According to mTASK, the (100) surface of RuRhNi2 in I-4m2 (7.2 Å film) has a workfunction of 4.46 eV.
According to HSE, the MgTaN2 (101) surface in I41/amd (film thickness 11.5 Å) has a workfunction of 2.82 eV.